β-Ga2O3 [C2/m], Rh on Ga's site, octahedral Ga site, neutral, 1e20 defects/cm³; HSE06 (partly with r2SCAN force constants) + T-matrix and Boltzmann transport (remark: the same calculation in r2SCAN missed its lab check; the longest shear waves are probably too slow); mean phonon-defect scattering rate (1 THz): 0.11 ns⁻¹
ZnInGaO4 [R3m], Sn on Zn's site, ordered model, charge +2, no free-carrier scattering, 1e20 defects/cm³; r2SCAN + T-matrix and Boltzmann transport (remark: this method missed its lab check on dopants that give free carriers; the defect's scattering is probably a little low; the real, disordered material conducts heat much less well); mean phonon-defect scattering rate (0.5 THz): 0.011 ns⁻¹; mean phonon-defect scattering rate (1 THz): 0.21 ns⁻¹; mean phonon-defect scattering rate (1.5 THz): 1.6 ns⁻¹
4H-SiC, Li_C center, 4H, C k site, +1 charge state, off-center Li, resembling a vacancy–interstitial pair, free-carrier scattering neglected, defect concentration 1×10²⁰ cm⁻³; PBEsol (partly with r2SCAN force constants) + T-matrix and Boltzmann transport (remark: the same calculation in r2SCAN missed its lab check on dopants that give free carriers; the defect's scattering is probably a little low; from a small supercell, whose images affect the defect strongly; sensitive to a small gap between the defect's levels); mean phonon-defect scattering rate (2 THz): 2.1 ns⁻¹; mean phonon-defect scattering rate (3 THz): 17 ns⁻¹; mean phonon-defect scattering rate (4 THz): 120 ns⁻¹; mean phonon-defect scattering rate (6 THz): 240 ns⁻¹; mean phonon-defect scattering rate (8 THz): 170 ns⁻¹; mean phonon-defect scattering rate (12 THz): 160 ns⁻¹